formula, space group, system, method, remark, surface formation energy [J/m^2]
Au2BiIn2(100) slab, "Cmc2_1, orthorhombic", 8.6 Å thick film, PET-MAD-S 1.6 (machine-learned potential), -, 0.58
Mg3N2, P63/mmc, "(10-10) surface, 9.0 Å film", HSE06 hybrid DFT, -, 1.37
Nb5Ru6Pd, Immm, "(001) surface, 12.7 Å film", HSE06 hybrid DFT, doubtful: it includes the strain energy of another functional's geometry, 2.81
PtTi5Zn2(100) slab, "I4/mmm, tetragonal", 7.6 Å thick film, HSE06 hybrid DFT, doubtful: it includes the strain energy of another functional's geometry, 1.89
CoFe2(001) slab, "Fmmm, orthorhombic", 11.9 Å thick film, PET-OMat-S (machine-learned potential), -, 2.53
Nb5Cu, P4/mmm, "(110) surface, 4.7 Å film", DFT (PBEsol), -, 2.36
Ga2NbV2(001) slab, "C2/m, monoclinic", 4.8 Å thick film, DFT (PBEsol), -, 2.59
Tl2ZrSe3, P21/m, "(010) surface, 4.0 Å film", DFT (PBEsol), -, 0.30
Pb3S3SeSn(11-20) slab, "R3m, rhombohedral", 10.4 Å thick film, HISS+SOC, doubtful: it includes the strain energy of another functional's geometry, 0.25
ThCr2Si2-type As2BaRh2(101) slab, "I4/mmm, tetragonal", 11.5 Å thick film, WC, doubtful: it includes the strain energy of another functional's geometry, 1.05
Al2Hf6N(111) slab, "Fm-3m, cubic", 15.0 Å thick film, r2SCAN+SOC, doubtful: it includes the strain energy of another functional's geometry, 1.99
HfInPtRh(100) slab, "I-4m2, tetragonal", 4.2 Å thick film, HSE06 hybrid DFT, doubtful: it includes the strain energy of another functional's geometry, 1.65
GaI5Na4(100) slab, "C2/m, monoclinic", 19.7 Å thick film, DFT (PBEsol), -, 0.30
GeIrLa(001) slab, "P2_13, cubic", 12.9 Å thick film, vdW-DF2, doubtful: it includes the strain energy of another functional's geometry, 1.08
AuGaS2(010) slab, "Cc, monoclinic", 8.4 Å thick film, r2SCAN+D3(BJ)-ATM+SOC, doubtful: it includes the strain energy of another functional's geometry, 0.45
Co4Ni3Ru(110) slab, "Pmm2, orthorhombic", 8.1 Å thick film, PET-OMat-S (machine-learned potential), -, 2.05
HfZrO4, I41/amd, "(110) surface, 3.6 Å film", HSE06 hybrid DFT, -, 0.98
HfMg3N6Ti2(010) slab, "C2/m, monoclinic", 13.8 Å thick film, optB88-vdW, doubtful: it includes the strain energy of another functional's geometry, 2.72
W2PtPd3, Pmm2, "(110) surface, 6.8 Å film", PET-MAD-S 1.6 (machine-learned potential), -, 2.19
LiNaTe2Zn(11-20) slab, "P3m1, trigonal", 8.8 Å thick film, DFT (PBEsol), -, 0.30
AuCuLa2(100) slab, "Pmn2_1, orthorhombic", 9.3 Å thick film, SevenNet-l3i5 (machine-learned potential), -, 0.53
As2Ga5PSb2(100) slab, "I-4m2, tetragonal", 6.2 Å thick film, r2SCAN meta-GGA, -, 0.68
La2PtAl, R3m, "(11-20) surface, 13.6 Å film", MACE-MPA-0 (machine-learned potential), -, 0.87
AlNaSe2(010) slab, "C2/c, monoclinic", 13.2 Å thick film, HSE06 hybrid DFT, -, 0.11
Sr2ZnPBi, P21/m, "(010) surface, 4.5 Å film", HISS+SOC, doubtful: it includes the strain energy of another functional's geometry, 0.68
TaNbMoP3, Cm, "(010) surface, 9.8 Å film", HSE06 hybrid DFT, doubtful: it includes the strain energy of another functional's geometry, 2.70
InNOZn(100) slab, "Pca2_1, orthorhombic", 8.8 Å thick film, r2SCAN+D3(BJ)-ATM, -, 1.37
PtNiAl2, Fm-3m, "(110) surface, 4.2 Å film", MACE-MPA-0 (machine-learned potential), -, 1.28
HfCoAl, P-62m, "(10-10) surface, 5.9 Å film", r2SCAN+rVV10, -, 2.65
C2NY6(010) slab, "C2/m, monoclinic", 3.5 Å thick film, HSE06 hybrid DFT, doubtful: it includes the strain energy of another functional's geometry, 1.12
Cs2F4H2Si(010) slab, "C2/m, monoclinic", 8.8 Å thick film, r2SCAN meta-GGA, -, 0.42
palladium silicide(110) slab, "Fm-3m, cubic", 12.0 Å thick film, r2SCAN+SOC, -, 1.20